Simulation summary

Within DFT-r2SCAN, a neutral Sn vacancy (site 2 of 3) in CdSn5Te6 (space group C2/m) (36-atom cell) is found to have a calculated ε(lowest unoccupied) − ε(highest occupied) of 0.000 eV.

Within HISS, a neutral Va(Sb) center (site 1 of 2) in monoclinic VSb2Se4 (space group C2/m) (28-atom supercell) is found to have a calculated ε(lowest unoccupied) − ε(highest occupied) of 0.672 eV, a total magnetization of the cell of 9 μB and a largest local spin magnetic moment μ_spin of 2.669 μB.

Within SCAN+rVV10, a C(N) center (next to 1 In and 5 Sc) in tetragonal Y2Sc3In2N7 (space group I4mm) (C doping level: 7.14%) is found to have a calculated ε(lowest unoccupied) − ε(highest occupied) of 0.000 eV.

A neutral Hg(i) center in monoclinic Ag2HgBr2I2 (space group P2) (28-atom supercell) was studied in evGW0@r2SCAN, where its calculated ε(lowest unoccupied) − ε(highest occupied) equals 2.017 eV.

A Ga(Sn) center (site 3 of 3) in monoclinic ordered SnSSe0.75Te0.25 (space group Cm) (1-in-8 replacement) was studied in MS0, where its calculated ε(lowest unoccupied) − ε(highest occupied) equals 0.000 eV.

trigonal InSb2Se3 (space group P-3m1) was studied in HSE06+D3(BJ), where its calculated ε(lowest unoccupied) − ε(highest occupied) equals 0.000 eV.

A neutral Mn(Cl) center (site 2 of 2) in rhombohedral Na2PbMnCl6 (space group R3) (30-atom supercell) was studied in r2SCAN+rVV10, where its calculated ε(lowest unoccupied) − ε(highest occupied) equals 0.973 eV.

Within DFT-HSE06, a Mo(Nb) center in tetragonal ordered LiTa0.5Nb0.5O3 (space group P4mm) (1-in-4 replacement) is found to have a calculated ε(lowest unoccupied) − ε(highest occupied) of 1.751 eV, a total magnetization of the cell of 1 μB and a largest local spin magnetic moment μ_spin of 0.480 μB.

A Si(B) center (site 5 of 7) in orthorhombic B7N4P3 (space group Imm2) (Si doping level: 7.14%) was studied in DFT-PBEsol, where its calculated ε(lowest unoccupied) − ε(highest occupied) equals 0.000 eV.

Cu2In2S3Te (space group C2) was studied in DFT (LDA), where its calculated ε(lowest unoccupied) − ε(highest occupied) equals 0.017 eV.

Within r2SCAN+D4, a neutral As interstitial in In2GaAs3 (space group P21) (24-atom cell) is found to have a calculated ε(lowest unoccupied) − ε(highest occupied) of 0.000 eV.

Within DFT-PBEsol, an Er(U) center (site 1 of 3) in β-triuranium octaoxide (1-in-12 replacement) is found to have a calculated ε(lowest unoccupied) − ε(highest occupied) of 0.000 eV.